When Y₂ZnSiN₄ [I4̄2m, no. 121] is calculated with DFT (PBEsol), the C33 is 166.5 GPa, the C44 is 18.80 GPa, the Poisson's ratio (Voigt–Reuss–Hill average) is 0.404, the aggregate compressional wave velocity VP is 5.881 km/s, the polycrystalline shear wave velocity is 2.357 km/s and the θD^el is 330.7 K.